Calculated properties

When an O atom (bonded to 1 In and 3 Zn; 3.52 Å from the defect) at interstitial H (charge +1; as a hydroxyl; nearest metals Zn at 2.2 Å, Ga at 2.3 Å, In at 2.4 Å, In at 2.6 Å and Zn at 2.7 Å) in glassy InGaZnO4 is calculated with r2SCAN meta-GGA (remark: such values missed their lab check; a learned potential made the glass), the ¹⁷O C_Q is 1.85 MHz and the asymmetry parameter η of the electric field gradient tensor is 0.29.